DFT results

We ran WC on CrZn3Se4 (P-43m) (no spin) (remark: doubtful: it includes the strain energy of another functional's geometry) and found that its ΔE vs. ferromagnetic start is 1625 meV per Cr atom.
When tetragonal pentaerythritol (C$_5$H$_{12}$O$_4$) (P = 8 GPa) is calculated with MS-B86bl, the directional harmonic mean hole mass ⟨1/m$_h$*⟩⁻¹ is 2.002 m₀.
When Sn$_4$AgNi$_2$ (R$\bar{3}$m) is calculated with PET-OMat-S (machine-learned potential), the G$_H$ is 31.78 GPa, the Hill-averaged Young's modulus is 83.41 GPa, the elastic stiffness coefficient c$_{11}$ is 114.8 GPa, the elastic stiffness coefficient c$_{12}$ is 55.80 GPa, the elastic stiffness coefficient c$_{13}$ is 49.47 GPa and the elastic stiffness coefficient c$_{33}$ is 128.1 GPa.
When HgMgS$_2$ (Cm) (biaxially strained by -1% in the (001) plane) is calculated with r2SCANh, the theoretical E$_g$ (direct) is 2.056 eV.
When IrF$_4$ (Fdd2) (P = 5 GPa) is calculated with HSE12s, the largest local spin magnetic moment μ$_{spin}$ is 0.772 μB.
We ran WC on O3-type CoNaO$_2$ (uniaxial ε_[1$\bar{1}$00] = +1%, ε$_⊥$ = 0) (remark: doubtful) and found that its conduction-band effective mass is 1.10 m₀.
When C$_{10}$H$_{14}$FeN$_4$O$_{12}$ (P$\bar{1}$) (P = 8 GPa) is calculated with rVV10 (remark: doubtful: two programs disagree under rVV10), the largest local spin magnetic moment μ$_{spin}$ is 3.518 μB.
When Mn$_3$Ge (Pm$\bar{3}$m) (+3% [001] uniaxial strain) is calculated with DFT (PBEsol), the density of states N(E) averaged over approximately E$_F$ ± 0.2 eV is 1.111 states/eV per atom, the mean magnitude of the group velocity on the Fermi surface is 1.917 10⁵ m/s, the spin polarisation of the electronic states near the Fermi level is 56.29 %, the largest local spin magnetic moment μ$_{spin}$ is 1.713 μB, the magneto-crystalline anisotropy energy per atom (positive values indicate an easy axis) is -0.058 meV per atom and the MAE density (easy axis if positive) is -0.794 MJ/m³. As measured, unstrained Mn3Ge (D0_22, I4/mmm) has a magnetic anisotropy constant of 0.91 MJ/m³ (298 K). As measured, unstrained Mn3Ge (hexagonal, P63/mmc) has an ordered moment of 2 μB (for Mn, neutron diffraction).
When BiCrO$_3$ (Pm$\bar{3}$m) is calculated with TASK (remark: not the ground state), the magnetization M is 0.60 μ_B/atom. When BiCrO3 (C2/c) is measured, the saturation moment per atom is 0.01 μB (in a saturating field, approximate weak net moment of antiferromagnet, below 120 K).
When Al$_4$Ga$_3$BN$_8$ (P3m1) is calculated with PET-OMat-S (machine-learned potential), the min. optical phonon freq. at Γ (imag. as negative) is 65.12 cm-1.
We ran r2SCAN meta-GGA on SnCs$_2$ClBr$_5$ (I4mm) and found that its G$_H$ is 6.43 GPa, its Hill-averaged Young's modulus is 16.23 GPa, its elastic stiffness coefficient c$_{11}$ is 21.12 GPa, its elastic stiffness coefficient c$_{12}$ is 4.75 GPa and its elastic stiffness coefficient c$_{13}$ is 8.28 GPa.
When Ga$_2$IrFeLa (I$\bar{4}$m2) is calculated with vdW-DF-cx, the density of states N(E) averaged over approximately E$_F$ ± 0.2 eV is 0.916 states/eV per atom, the spin polarisation of the electronic states near the Fermi level is -33.07 % and the largest local spin magnetic moment μ$_{spin}$ is 2.332 μB.
When SnKAs (P6$_3$mc) (biaxially strained by +1% in the (10$\bar{1}$0) plane) is calculated with SCAN, the directional harmonic mean hole mass ⟨1/m$_h$*⟩⁻¹ is 0.345 m₀, the E(ε) − E(0) is 1.183 meV per atom and the average in-plane stress (σ$_{xx}$ + σ$_{yy}$)/2 (tensile > 0) is 0.568 GPa.
When Zn$_2$Pb$_3$S$_2$Te$_3$ (Imm2) is calculated with PET-MAD-S 1.6 (machine-learned potential), the min. optical phonon freq. at Γ (imag. as negative) is -36.81 cm-1.
We ran r2SCAN+D3(BJ) on Pt$_2$Se$_3$ (R$\bar{3}$m) (biaxially strained by -2% in the (0001) plane) and found that its mean atomic volume is 20.0 Å^3/atom.
We ran EAM (force field) on Cu$_8$Ag (P$\bar{3}$1m) (-0.5% [1$\bar{1}$00] uniaxial strain) and found that its mean atomic volume is 12.5 Å^3/atom.
We ran LAK on Cd$_4$As$_3$P$_5$ (P1) (remark: doubtful: it includes the strain energy of another functional's geometry) and found that its formation energy from the elements is -0.20 eV per atom.
When Ti3Ga3Al2 (Pmmm) is calculated with PET-OMAD-S (machine-learned potential), the G$_H$ is 66.18 GPa, the Hill-averaged Young's modulus is 163.9 GPa, the Voigt-Reuss-Hill Poisson ratio ν$_{VRH}$ is 0.238, the longitudinal acoustic velocity (polycrystalline average) is 5.909 km/s, the S-wave velocity of the polycrystalline material is 3.463 km/s and the Θ$_D$ (elastic) is 460.5 K.
When AuMn$_4$C$_2$As (P$\bar{6}$m2) is calculated with HSE06 hybrid DFT (remark: doubtful), the formation energy from the elements is 0.19 eV per atom.
When C$_{16}$H$_4$Br$_4$N$_4$ (P$\bar{1}$) is calculated with r2SCAN+D3(BJ) (remark: doubtful), the conduction-band effective mass is 2.76 m₀.
When Mo$_3$TiSe$_6$Te$_2$ (Imm2) is calculated with r2SCAN+D3(BJ), the distance from Ti to its farthest first-shell neighbor is 2.590 angstrom.
When MnCo (P3m1) is calculated with DFT (PBEsol), the density of states N(E) averaged over approximately E$_F$ ± 0.2 eV is 1.442 states/eV per atom, the mean magnitude of the group velocity on the Fermi surface is 2.391 10⁵ m/s, the spin polarisation of the electronic states near the Fermi level is -0.49 %, the largest local spin magnetic moment μ$_{spin}$ is 1.173 μB, the magneto-crystalline anisotropy energy per atom (positive values indicate an easy axis) is 0.024 meV per atom and the MAE density (easy axis if positive) is 0.377 MJ/m³.
When δ-Ni$_2$Si (-2.25% (100) biaxial strain, out-of-plane dimension fixed) is calculated with r2SCAN+rVV10, the theoretical VBM–CBM gap is 0.00 eV. Experiment gives unstrained Ni2Si (Pnma) a band gap of 0 eV (metallic, no gap).
When Al$_3$Fe$_2$RhHf$_3$ (P$\bar{6}$2m) is calculated with DFT (PBEsol), the density of states N(E) averaged over approximately E$_F$ ± 0.2 eV is 0.778 states/eV per atom, the G$_H$ is 57.06 GPa, the Hill-averaged Young's modulus is 153.3 GPa, the elastic stiffness coefficient c$_{11}$ is 234.2 GPa, the elastic stiffness coefficient c$_{12}$ is 114.8 GPa and the elastic stiffness coefficient c$_{13}$ is 147.0 GPa.